First-principles data

formula	space group	theory	result
monoclinic NaUO3Cl	P21/m	r2SCAN+rVV10	6d-projected electron count per U site in the occupied bands 1.7; U 6d-band center vs. VBM (occupied states) -3.36 eV; 5f-projected electron count per U site in the occupied bands 2.6; U 5f-band center vs. VBM (occupied states) -1.85 eV; 2p-projected electron count per O site in the occupied bands 4.4; O 2p-band center vs. VBM (occupied states) -2.45 eV
Ag3Au2Zn9	C2/m	r2SCAN meta-GGA	4d-projected electron count per Ag site in the occupied bands 9.9; centroid of the occupied Ag 4d PDOS (EF = 0) -5.26 eV; 5d-projected electron count per Au site in the occupied bands 9.8; centroid of the occupied Au 5d PDOS (EF = 0) -5.20 eV; 3d-projected electron count per Zn site in the occupied bands 10; centroid of the occupied Zn 3d PDOS (EF = 0) -7.86 eV
monoclinic Ag2Zn3Al	C2/c	r2SCAN meta-GGA	4d-projected electron count per Ag site in the occupied bands 9.8; centroid of the occupied Ag 4d PDOS (EF = 0) -5.74 eV; 3d-projected electron count per Zn site in the occupied bands 10; centroid of the occupied Zn 3d PDOS (EF = 0) -7.98 eV; 3p-projected electron count per Al site in the occupied bands 3.0; centroid of the occupied Al 3p PDOS (EF = 0) -4.18 eV
tetragonal Cs2PbBr2F2	I4/mmm	r2SCAN+rVV10	5p-projected electron count per Cs site in the occupied bands 6.0; Cs 5p-band center vs. VBM (occupied states) -7.01 eV; 6s-projected electron count per Pb site in the occupied bands 1.9; Pb 6s-band center vs. VBM (occupied states) -5.96 eV; 6p-projected electron count per Pb site in the occupied bands 0.9; Pb 6p-band center vs. VBM (occupied states) -3.34 eV
monoclinic C15H6F4Hg2N2O	P21	r2SCAN+rVV10	2p-projected electron count per N site in the occupied bands 3.6; N 2p-band center vs. VBM (occupied states) -3.14 eV; 1s-projected electron count per H site in the occupied bands 0.7; H 1s-band center vs. VBM (occupied states) -5.39 eV; 2p-projected electron count per F site in the occupied bands 5.2; F 2p-band center vs. VBM (occupied states) -5.95 eV
CsYMgS3	Cmcm	r2SCAN+rVV10	5p-projected electron count per Cs site in the occupied bands 6.0; Cs 5p-band center vs. VBM (occupied states) -7.34 eV; 4d-projected electron count per Y site in the occupied bands 1.8; 3p-projected electron count per S site in the occupied bands 5.1; S 3p-band center vs. VBM (occupied states) -1.39 eV
monoclinic RbPuO(AsO4)	C2/c	r2SCAN+U	4s-projected electron count per As site in the occupied bands 0.5; As 4s-band center vs. VBM (occupied states) -9.05 eV; 4p-projected electron count per As site in the occupied bands 1.2; As 4p-band center vs. VBM (occupied states) -5.53 eV; 2p-projected electron count per O site in the occupied bands 4.9; O 2p-band center vs. VBM (occupied states) -3.07 eV
tetragonal Hf5Ni2Ir	I4/mcm	r2SCAN meta-GGA	5d-projected electron count per Hf site in the occupied bands 3.1; centroid of the occupied Hf 5d PDOS (EF = 0) -2.29 eV; 3d-projected electron count per Ni site in the occupied bands 8.8; centroid of the occupied Ni 3d PDOS (EF = 0) -2.50 eV; 5d-projected electron count per Ir site in the occupied bands 7.8; centroid of the occupied Ir 5d PDOS (EF = 0) -3.61 eV
Sr4PbPt4O11	P-1	r2SCAN meta-GGA	6s-projected electron count per Pb site in the occupied bands 1.7; Pb 6s-band center vs. VBM (occupied states) -6.49 eV; 6p-projected electron count per Pb site in the occupied bands 1.2; Pb 6p-band center vs. VBM (occupied states) -2.75 eV; 5d-projected electron count per Pt site in the occupied bands 8.0; Pt 5d-band center vs. VBM (occupied states) -3.35 eV
Tl3NbSe4	I-43m	r2SCAN+rVV10	6s-projected electron count per Tl site in the occupied bands 1.9; Tl 6s-band center vs. VBM (occupied states) -4.01 eV; 6p-projected electron count per Tl site in the occupied bands 1.0; 4d-projected electron count per Nb site in the occupied bands 3.9; 4p-projected electron count per Se site in the occupied bands 4.4; Se 4p-band center vs. VBM (occupied states) -1.65 eV
monoclinic ScHfNiSi2	C2/m	r2SCAN meta-GGA	3p-projected electron count per Si site in the occupied bands 3.1; centroid of the occupied Si 3p PDOS (EF = 0) -3.44 eV
LiEu2RuO6	P21/c	r2SCAN meta-GGA	2p-projected electron count per O site in the occupied bands 4.8; O 2p-band center vs. VBM (occupied states) -2.75 eV
Rb3ZnMn2F9	P-3m1	r2SCAN+U	4p-projected electron count per Rb site in the occupied bands 6.0; Rb 4p-band center vs. VBM (occupied states) -9.22 eV; 3d-projected electron count per Zn site in the occupied bands 10; Zn 3d-band center vs. VBM (occupied states) -4.48 eV; 3d-projected electron count per Mn site in the occupied bands 5.1; Mn 3d-band center vs. VBM (occupied states) -1.63 eV
tetragonal Mg3Rh2Pd	P4/mmm	r2SCAN meta-GGA	4d-projected electron count per Rh site in the occupied bands 8.9; centroid of the occupied Rh 4d PDOS (EF = 0) -1.73 eV; 4d-projected electron count per Pd site in the occupied bands 9.7; centroid of the occupied Pd 4d PDOS (EF = 0) -2.98 eV
orthorhombic La2PdSn	Amm2	r2SCAN meta-GGA	5d-projected electron count per La site in the occupied bands 2.0; centroid of the occupied La 5d PDOS (EF = 0) -1.75 eV; 4f-projected electron count per La site in the occupied bands 0.1; centroid of the occupied La 4f PDOS (EF = 0) -1.35 eV; 4d-projected electron count per Pd site in the occupied bands 9.3; centroid of the occupied Pd 4d PDOS (EF = 0) -3.01 eV
Sc2Pd5Ag	Pbam	r2SCAN meta-GGA	3d-projected electron count per Sc site in the occupied bands 1.7; centroid of the occupied Sc 3d PDOS (EF = 0) -2.70 eV; 4d-projected electron count per Pd site in the occupied bands 9.4; centroid of the occupied Pd 4d PDOS (EF = 0) -2.92 eV; 4d-projected electron count per Ag site in the occupied bands 9.8; centroid of the occupied Ag 4d PDOS (EF = 0) -4.98 eV
Sc2AgGe2	P4/mbm	r2SCAN meta-GGA	4p-projected electron count per Ge site in the occupied bands 3.2; centroid of the occupied Ge 4p PDOS (EF = 0) -3.12 eV
SrIrIn3	Pnma	r2SCAN meta-GGA	5d-projected electron count per Ir site in the occupied bands 8.2; centroid of the occupied Ir 5d PDOS (EF = 0) -2.33 eV; 5s-projected electron count per In site in the occupied bands 1.2; centroid of the occupied In 5s PDOS (EF = 0) -5.55 eV; 5p-projected electron count per In site in the occupied bands 2.2; centroid of the occupied In 5p PDOS (EF = 0) -2.83 eV
monoclinic CaGe(BO3)2	C2/c	r2SCAN meta-GGA	2p-projected electron count per O site in the occupied bands 5.0; O 2p-band center vs. VBM (occupied states) -2.84 eV
trigonal TlAgSnF6	P312	r2SCAN meta-GGA	5s-projected electron count per Sn site in the occupied bands 0.5; Sn 5s-band center vs. VBM (occupied states) -7.44 eV; 5p-projected electron count per Sn site in the occupied bands 0.7; Sn 5p-band center vs. VBM (occupied states) -5.13 eV; 2p-projected electron count per F site in the occupied bands 5.6; F 2p-band center vs. VBM (occupied states) -3.76 eV
Rb2CuAuI6	C2/m	r2SCAN+rVV10	5p-projected electron count per I site in the occupied bands 5.4; I 5p-band center vs. VBM (occupied states) -1.84 eV
triclinic C17H16AgClN2	P-1	r2SCAN+rVV10	4d-projected electron count per Ag site in the occupied bands 9.8; Ag 4d-band center vs. VBM (occupied states) -2.26 eV; 2p-projected electron count per C site in the occupied bands 2.9; C 2p-band center vs. VBM (occupied states) -4.76 eV; 2p-projected electron count per N site in the occupied bands 3.0; N 2p-band center vs. VBM (occupied states) -5.93 eV
orthorhombic CuIn	Cmcm	r2SCAN meta-GGA	3d-projected electron count per Cu site in the occupied bands 9.7; centroid of the occupied Cu 3d PDOS (EF = 0) -3.30 eV; 5s-projected electron count per In site in the occupied bands 1.3; centroid of the occupied In 5s PDOS (EF = 0) -5.26 eV; 5p-projected electron count per In site in the occupied bands 2.2; centroid of the occupied In 5p PDOS (EF = 0) -3.62 eV
monoclinic PbSn5Br12	C2/m	r2SCAN+rVV10	6s-projected electron count per Pb site in the occupied bands 2.0; Pb 6s-band center vs. VBM (occupied states) -6.91 eV; 6p-projected electron count per Pb site in the occupied bands 1.4; 5s-projected electron count per Sn site in the occupied bands 2.0; Sn 5s-band center vs. VBM (occupied states) -4.90 eV; 5p-projected electron count per Sn site in the occupied bands 1.4